Calculated properties

Q: What does GGA-PBEsol give for SnPd2Rh in P4/mmm, #123?
A: The ΔHf is -0.4 eV atom⁻¹.

Task: estimate the r2SCAN meta-GGA result for Nb2Zr3TiN6 in P-6m2, #187.
Answer: basal-plane resistivity due to electron-phonon scattering at 300 K 96.00 uOhm cm, phonon-limited resistivity along the c axis at 300 K 30.01 uOhm cm, electron-phonon coupling strength λ 0.614 and mean free path of electrons at 300 K 3.138 nm

Q: What does GGA-PBEsol give for SnNi6Sb in P-6m2, #187?
A: The incompressibility is 192 GPa.

Task: estimate the BEEF-vdW result for Be2FrBO3F2 in R32, #155.
Answer: Debye temperature derived from elastic moduli 381.0 K

Task: estimate the GGA-PBEsol result for SnHgLi2SeTe3 in Cm, #8 (uniaxial [010] strain of +0.8%).
Answer: E(ε) − E(0) 0.228 meV atom⁻¹ and longitudinal stress in uniaxial tension (+) or compression (−) 0.302 GPa

Q: What does SG4 give for Al6CuLa in P4/mmm, #123?
A: The computed VBM–CBM gap is 0.0 eV.

Q: What does HSE06 hybrid DFT give for Co4Sc2BCSi2 in Amm2, #38?
A: The density of states within about 0.2 eV of the Fermi energy is 0.237 states/eV per atom.

Task: estimate the HSE03 result for 4H-SiC in P63mc (-0.5% biaxial strain in the (10-10) plane).
Answer: computed Eg^dir 4.158 eV
In experiments on unstrained SiC (3C, F-43m), the smallest direct gap is 6.0 eV (298 K).

Q: What does GGA-PBEsol give for TiRuCuSn in I-4m2?
A: The density of states within about 0.2 eV of the Fermi energy is 0.999 states/eV per atom, the ⟨vF⟩ is 1.742 10⁵ m/s, the Hill shear modulus is 31.48 GPa, the E_VRH is 89.15 GPa, the c11 is 216.8 GPa and the c12 is 136.6 GPa.

Q: What does AM05 give for CuCsSe in Cmcm, #63 (remark: doubtful: it relaxed to a cell whose proportions differ from the given one's by over 8%)?
A: The lowest optical-branch frequency at the BZ center (negative for an imaginary mode) is 25.49 1/cm.

Task: estimate the r2SCAN meta-GGA result for PtS in P4_2/m, #84 ((001) plane strained biaxially by +1.5%, remaining dimensions unchanged).
Answer: lowest optical-branch frequency at the BZ center (negative for an imaginary mode) 77.09 1/cm

Task: estimate the PET-MAD-S 1.6 (machine-learned potential) result for ZrCaCl6 in Fm-3m, #225.
Answer: Hill shear modulus 7.75 GPa, E_VRH 21.33 GPa, c11 72.63 GPa, c12 6.89 GPa, c44 1.05 GPa and Poisson's ratio from the Hill-averaged bulk and shear moduli 0.377